compound & space group & system & method & mean separation of the defect's oxygen atom from 2 neighbouring boron atoms [Å] \\
\hline
h-BN & #194 & oxygen–vacancy defect pair (ON–VB), at the experimental lattice constants, 0 charge state, C_2v symmetry & DFT-PBEsol & 1.391 \\